V_N near the Si3N4/GaN interface on the polar faces of GaN, GaN side of interface 2, the N-face (000-1) of GaN facing Si3N4, 6.0 Å in, 4 Ga neighbours by HSE06 (remark: one site in one model; a metastable level; this method missed its lab check) -> ET,vert(+3→+2) − EV(GaN) 1.27 eV, ionic relaxation energy in charge state +2 after a vertical transition from charge state +3 0.92 eV, mass-weighted displacement ΔQ between charge states +3 and +2 3.9 amu^½ Å
V_N near the Al2O3/GaN(0001) interface, GaN side of interface 2, the N-face (000-1) of GaN facing Al2O3, 6.1 Å in, 4 Ga neighbours by HSE06 (remark: one site in one model; a metastable level; this method missed its lab check; includes rebonding) -> ET,vert(+2→+1) − EV(GaN) 1.73 eV, ionic relaxation energy in charge state +1 after a vertical transition from charge state +2 1.20 eV, ET,vert(+1→+2) − EV(GaN) -0.42 eV, ionic relaxation energy in charge state +2 after a vertical transition from charge state +1 0.96 eV, mass-weighted displacement ΔQ between charge states +2 and +1 6.5 amu^½ Å
interstitial H near the interface of pseudomorphic Al0.25Ga0.75N on GaN(0001), 5.0 Å into the Al0.25Ga0.75N from interface 1, the Ga face, (0001), of GaN against Al0.25Ga0.75N, bonded to 1 Ga + 1 N at charge +1, bonded to 1 Al + 2 Ga at charge -1 by HSE06 (remark: one site in one model; one charge is only metastable; this method missed its lab check; includes rebonding) -> ET,vert(0→+1) − EV(GaN) 0.08 eV, ionic relaxation energy in charge state +1 after a vertical transition from charge state 0 3.60 eV, mass-weighted displacement ΔQ between charge states +1 and 0 6.9 amu^½ Å
V_Ga near the interface of pseudomorphic Al0.5Ga0.5N on GaN(0001), 6.0 Å into the Al0.5Ga0.5N from interface 2, the N-face (000-1) of GaN against Al0.5Ga0.5N, site bonded to 4 N by HSE06 (remark: one site in one model; a metastable level; a broken-symmetry spin state; this method missed its lab check) -> ET,vert(+1→0) − EV(GaN) 0.86 eV, ionic relaxation energy in charge state 0 after a vertical transition from charge state +1 0.39 eV, ET,vert(0→+1) − EV(GaN) 0.09 eV, ionic relaxation energy in charge state +1 after a vertical transition from charge state 0 0.38 eV, mass-weighted displacement ΔQ between charge states +1 and 0 1.3 amu^½ Å